Computed values

crystal, symmetry, method, remark, formation energy [eV per atom]
Al2GaPt3Y6, #5, r²SCAN, -, -0.96
IrW3, #223, LDA, -, -0.03
Fe3Ta2V, #166, r2SCAN-L, doubtful: it includes the strain energy of another functional's geometry, -0.19
RuSiV, #107, RPA@r2SCAN, -, -0.44
Al3In2N5, #119, PET-OMat-S+D3(BJ) (machine-learned potential), -, -0.87
AlIn2N4Y, #25, PET-OMAD-S (machine-learned potential), -, -0.72
CaCu2Pt3, #191, TM, -, -0.40
MgZnCd5Te7, Cm, LDA, doubtful: it includes the strain energy of another functional's geometry, -0.42
F2O6P2Ti, #164, SevenNet-l3i5+D3(BJ) (machine-learned potential), -, -2.60
CdK2Te4Th, #10, HSE, doubtful: it includes the strain energy of another functional's geometry, -1.14
Ba2O2Te, #12, GGA-PBEsol, -, -1.83
NbO8P2Sr, #12, optB86b-vdW, doubtful: it includes the strain energy of another functional's geometry, -2.67